Rb2SnBrCl3I2 (space group Fmm2) by SevenNet-0 (machine-learned potential) → ΔEf -1.34 eV atom⁻¹
Mg2ZnTe3 (space group P-3m1) by SCAN+rVV10 → ΔEf -0.62 eV atom⁻¹